Simulation summary

Task: estimate the PBEsol result for randomly placed Ag atoms on Ru sites in Ru (P63/mmc) (6.2 per 100 lattice sites).
Answer: typical dNN(Ag–Ag) 3.57 Å, typical shortest Ag–Ru distance for each Ag atom 2.67 Å and typical dNN(Ru–Ru) 2.59 Å